First-principles data

Within r2SCAN meta-GGA, Mn4ZnGaN2 (P-6m2) is found to have a hydrostatic bulk modulus of 72.6 GPa.